TiV5Pd2 (P-4m2) | r2SCAN-L | electronic density of states near the Fermi level (within about 0.4 eV) 1.209 states/eV per atom
SrZn2 (P6/mmm, #191), In on the Zn site, 1 of 24 replaced | DFT (PBEsol) | electronic density of states near the Fermi level (within about 0.4 eV) 0.692 states/eV per atom
HfNb2P (Cmcm, #63) | MS-PBEl | electronic density of states near the Fermi level (within about 0.4 eV) 0.494 states/eV per atom
Hf3CN2 (P4/mmm, #123), neutral vacant N site (site 2 of 3), supercell of 48 atoms | DFT (PBEsol) | electronic density of states near the Fermi level (within about 0.4 eV) 0.254 states/eV per atom